DFT results

Within PBEsol on r2SCAN geometries, Ni in solid solution in Ti-Al compound TiAl$_3$ in #139 (rich limits set by the pure elements or spontaneous vacancies, ignoring other compounds) (remark: the same calculation in r2SCAN missed its lab check; this route is in doubt) is found to have a Q (V_Al mechanism, equilibrium, Ti-rich, from the most stable site) of 3.09 eV and an equilibrium activation energy for diffusion by the Al vacancy mechanism, relative to its most stable site (Al-rich limit) of 4.46 eV.
Au in solid solution in Cu-Al compound CuAl$_2$ in #140 (rich limits set by the pure elements or spontaneous vacancies, ignoring other compounds) was studied in r²SCAN (remark: this method missed its lab check; this route is in doubt), where its Q (V_Al mechanism, equilibrium, Cu-rich, from the most stable site) equals 1.38 eV and its equilibrium activation energy for diffusion by the Al vacancy mechanism, relative to its most stable site (Al-rich limit) equals 2.23 eV.
Dissolved Ni in Al3Sc in Pm-3m (rich limits set by the pure elements or spontaneous vacancies, ignoring other compounds) was studied in RPBE on r2SCAN geometries (remark: the same calculation in r2SCAN missed its lab check), where its equilibrium activation energy for diffusion by the Al vacancy mechanism, relative to its most stable site (Al-rich limit) equals 2.52 eV and its Q (V_Al mechanism, equilibrium, Sc-rich, from the most stable site) equals 1.94 eV.
Within PBEsol on r2SCAN geometries, Ru in solid solution in Ni-Al compound NiAl in #221 (rich limits set by the pure elements or spontaneous vacancies, ignoring other compounds) (remark: the same calculation in r2SCAN missed its lab check; this route is in doubt) is found to have a Q (V_Al mechanism, equilibrium, Ni-rich, from the most stable site) of 3.44 eV and an equilibrium activation energy for diffusion by the Al vacancy mechanism, relative to its most stable site (Al-rich limit) of 6.79 eV.
Pt in solid solution in Ru-Al compound RuAl in #221 (rich limits set by the pure elements or spontaneous vacancies, ignoring other compounds) was studied in r²SCAN (remark: this method missed its lab check; this route is in doubt), where its Q (V_Al mechanism, equilibrium, Ru-rich, from the most stable site) equals 7.24 eV and its equilibrium activation energy for diffusion by the Al vacancy mechanism, relative to its most stable site (Al-rich limit) equals 11.50 eV.